DFT results

Task: estimate the hybrid DFT (HSE06) result for YScS3(121) (Pnma) (outermost layer S, subsurface 2 S, S and S, from the bulk band edges).
Answer: electron affinity 3.91 eV

Q: What does DFT (r2SCAN) give for AgNi(SO4)2(10-2) (P-1) (outermost layer O, subsurface O, from the bulk band edges)?
A: The electron affinity is 7.51 eV.

Q: What does hybrid DFT (HSE06) give for cubic copper nitride(100) (outermost layer a half layer of Cu, subsurface Cu2N, from the bulk band edges)?
A: The electron affinity is 2.21 eV.

Task: estimate the hybrid DFT (HSE06) result for magnesium aluminate(100) (Cmcm) (outermost layer MgAl2O4, subsurface MgAl2O4, from the bulk band edges).
Answer: electron affinity 0.22 eV

Task: estimate the hybrid DFT (HSE06) result for the (010) surface of Ba3GaSb3 (Pnma) (ending in 2 Ba over 2 Sb, from the bulk band edges).
Answer: electron affinity 2.67 eV

Task: estimate the r²SCAN+rVV10 result for Cd3BeSe4(210) (P-43m) (outermost layer Se, subsurface CdBe, from the bulk band edges).
Answer: electron affinity 4.93 eV

Q: What does DFT (r2SCAN) give for hexagonal gadolinium trihydride(10-10) (P-3c1) (outermost layer GdH3, subsurface H, from the bulk band edges)?
A: The electron affinity is 2.44 eV.

Task: estimate the r²SCAN+U result for ZnNi9O10(10-1) (P-1) (outermost layer 2 O (out of Ni2O2), subsurface 2 Ni (out of Ni2O2), Ni2O2 and ZnNiO2, from the bulk band edges).
Answer: electron affinity 3.95 eV

Q: What does DFT (r2SCAN) give for SrCaTi2O6(210) (Pmc2_1) (outermost layer O, subsurface O, O and SrCaTi2, from the bulk band edges)?
A: The electron affinity is 4.08 eV.

Task: estimate the hybrid DFT (HSE06) result for orthorhombic silicon diselenide(010) (outermost layer Se, subsurface Si, from the bulk band edges).
Answer: electron affinity 3.61 eV

Task: estimate the hybrid DFT (HSE06) result for Ba2Sr3Sb4(100) (P2_1/c) (outermost layer Sb, subsurface Ba, from the bulk band edges).
Answer: electron affinity 3.84 eV

Q: What does hybrid DFT (HSE06) give for NiMn4O8(100) (C2/m) (outermost layer O, subsurface NiMn2O2, from the bulk band edges)?
A: The electron affinity is 3.82 eV.

Q: What does r²SCAN+U give for 9R-cesium nickel fluoride(10-10) (outermost layer CsF0.5 (out of Cs3Ni3F), subsurface a half layer of F, 0.5 F (out of 2 F), a half layer of F, Cs2Ni1.5F (out of Cs3Ni3F), F, a half layer of F, 1.5 F (out of 2 F), 2 F, a half layer of F, Cs2.5Ni3F (out of Cs3Ni3F) and F, from the bulk band edges)?
A: The electron affinity is 1.00 eV.

Task: estimate the hybrid DFT (HSE06) result for Al2Ge2O7(001) (C2/c) (outermost layer Al, subsurface 2 O, from the bulk band edges).
Answer: electron affinity 2.37 eV

Task: estimate the r²SCAN+rVV10 result for chalcopyrite zinc tin arsenide(101) (I-42d) (outermost layer a half layer of As, subsurface Zn, from the bulk band edges).
Answer: electron affinity 4.38 eV

Q: What does hybrid DFT (HSE06) give for Ag2InGaO4(11-20) (P-3m1) (outermost layer Ag2InGaO4, subsurface Ag2InGaO4, from the bulk band edges)?
A: The electron affinity is 4.07 eV.

Experiment gives MgO (Fm-3m) an electron affinity of 1 eV.
Q: What does DFT (r2SCAN) give for the (100) surface of MgO (Fm-3m) (ending in MgO over MgO, from the bulk band edges)?
A: The electron affinity is -0.25 eV.

Task: estimate the hybrid DFT (HSE06) result for the (010) surface of Tl2Zn(SO4)2·6H2O (P21/c) (ending in O over H, from the bulk band edges).
Answer: electron affinity 1.35 eV

Task: estimate the DFT (r2SCAN) result for CaGa2As2(0001) (P6_3/mmc) (outermost layer Ga, subsurface As, from the bulk band edges).
Answer: electron affinity 3.81 eV

Q: What does DFT (r2SCAN) give for KBiO2(11-1) (C2/c) (outermost layer K, subsurface O, from the bulk band edges)?
A: The electron affinity is 1.47 eV.

Q: What does hybrid DFT (HSE06) give for the (1-10) surface of KAlAs2O7 (P-1) (ending in 2 O over 2 O and Al, from the bulk band edges)?
A: The electron affinity is 3.25 eV.

Q: What does hybrid DFT (HSE06) give for BaFe4O7(10-11) (P6_3/m) (outermost layer a half layer of O, subsurface Ba (out of BaO2), 2 O (out of BaO2), Fe, Fe, O, a half layer of O and Fe, from the bulk band edges)?
A: The electron affinity is 3.18 eV.

Task: estimate the hybrid DFT (HSE06) result for strontium orthostannate(001) (P4_2/ncm) (outermost layer 2 O, subsurface 2 Sr, from the bulk band edges).
Answer: electron affinity 0.75 eV

Q: What does hybrid DFT (HSE06) give for YMoN3(001) (C2/c) (outermost layer N, subsurface 2 N, from the bulk band edges)?
A: The electron affinity is 4.30 eV.